At the r2SCAN meta-GGA level, N_O in amorphous In-Zn oxide (In:Zn = 2:1) (charge 0, with N bonded to In at 2.09 Å, In at 2.15 Å, In at 2.18 Å) (remark: a learned potential made the glass) shows a Bader charge on that N atom of -1.11 e.
According to r2SCAN meta-GGA, substitutional N at the O site in amorphous InGaZnO$_{4}$ quenched at 270 K/ps (charge 0, with N bonded to Ga at 1.88 Å, Zn at 2.06 Å, In at 2.14 Å, Zn at 2.15 Å) (remark: a learned potential made the glass) has a Bader charge on that N atom of -1.25 e.